| Compound | Space group | Case | Functional | Remark | C_Q(⁴⁷Ti) [MHz] |
|---|---|---|---|---|---|
| β-gallium oxide | C2/m, #12 | C replacing O next to Ti replacing Ga, charge 0, spin 1/2, on the Ga site with 6 O at a mean 2.00 Å and the O site with 3 Ga at a mean 1.87 Å, about Cs symmetry, nucleus: Ti with 1 C at 1.91 Å and 5 O at 1.92 to 2.15 Å, part of the defect, 1.91 Å from the atom with the most spin | DD-PBE0 on HSE06 geometries | not checked against measurements; this charge is never the stable one | -45.9 |
| tetragonal HfSiO4 (hafnium silicate) | I41/amd, #141 | Ti replacing Hf next to a Si vacancy, charge -1, spin 1/2, about C2v symmetry, nucleus: Ti with 6 O at 1.75 to 2.37 Å, part of the defect, 3.43 Å from the atom with the most spin | PBEsol on HSE06 geometries | not checked against measurements | -24.0 |
| rutile (titanium dioxide) | - | W replacing Ti, charge 0, spin 1, about Cs symmetry, nucleus: Ti with 6 O at 1.99 to 2.06 Å, with the most spin | r2SCAN on HSE06 geometries | not checked against measurements | 12.3 |
| MgO (magnesium oxide) | - | Ti replacing Mg next to a Mg vacancy, charge -1, spin 1/2, about Cs symmetry, nucleus: Ti with 6 O at 1.95 to 2.17 Å, part of the defect and with the most spin | r2SCAN on HSE06 geometries | not checked against measurements | 32.2 |